* BaSc2Sn3 (space group P6/mmm, no. 191): DFT-r2SCAN calculated VBM–CBM gap 0.0 eV
* FeNiIr2 (space group I-4m2, no. 119): DFT-r2SCAN maximum local moment m_max 3.15 μB, magnetization 0.90 T, abs((N_↑ − N_↓)/(N_↑ + N_↓)) at E_F 5 %, energy advantage of parallel spin alignment over the best alternative arrangement 5 meV per magnetic atom
* FeV2O5 (space group P-1): r²SCAN+U modulus of rigidity 62 GPa, Young's modulus 159 GPa
* Cu2MoO5 (space group C2/m, no. 12): r²SCAN+U (remark: the magnetic order is undecided) maximum local moment m_max 0.70 μB, magnetization 0.11 T, energy advantage of parallel spin alignment over the best alternative arrangement -6 meV per magnetic atom
* SnGeS2 (space group P21), (102) surface: DFT-r2SCAN E_surf 0.3 J/m²
* CaTaWC (space group Amm2, no. 38): DFT-r2SCAN V/N 19 Å^3/atom
* Mg2Mn2SnSb (space group P4mm, no. 99): DFT-r2SCAN bulk modulus 55 GPa
* BaHfAl (space group Cmcm, no. 63): DFT-PBEsol formation enthalpy -0.2 eV atom⁻¹
* Fe3(PO4)(OH)6·3H2O (space group Cmc21): r²SCAN+U+rVV10 V/N 9 Å^3/atom
* Zr4TaWTc4C5 (space group Pma2, no. 28): DFT-PBEsol density ρ 9.99 g/cm^3, decomposition energy ΔE_d (compound minus competing phases) 54 meV per atom, density of states at the Fermi level 0.41 per eV per atom
* Co6NiGe (space group Fm-3m): DFT-r2SCAN density ρ 9.06 g/cm^3, decomposition energy ΔE_d (compound minus competing phases) 117 meV per atom, E_coh 4.56 eV atom⁻¹, density of states at the Fermi level 1.05 per eV per atom
* BiCo2GaO5 (space group P1, no. 1): r²SCAN+U+rVV10 formation enthalpy -1.5 eV atom⁻¹